First-principles data

Ba16AcCu7TaTe7O48 in P4/m by r²SCAN+U => density 6.93 g/cm3, energy relative to competing phases 39 meV/atom
molybdenum trioxide in Pcca by DFT-HSE06 => computed energy band gap 2.76 eV [lab value: MoO3 (Pnma): band gap = 2.9 eV (direct)]
KHgF3 in Pm-3m by DFT-r2SCAN => E_form -2.12 eV/atom
Ge2VO6 in Cmmm by r²SCAN+U => net spin moment 0.00 μB per atom
Si4TeBr6 in I-4 by r²SCAN+rVV10 => volume per atom 37.9 A^3/atom
Sc2SeS2 in Immm by DFT-HSE06 => net spin moment 0.00 μB per atom
AgCd11Zn4Te15F (010) in Cm by DFT-r2SCAN => E_surf 0.25 J m-2
Cs8Li5Cu3Te8 in P-4m2 by r²SCAN with spin-orbit coupling => Rashba contribution to the spin texture at the conduction band edge (r2SCAN) 0.00 %, single-axis share of the spin texture at the conduction band minimum in r²SCAN 50 %, r²SCAN-calculated overall uniaxial share of spin polarisation at the conduction band edge 50 %, r2SCAN VBM valley splitting 0.000 meV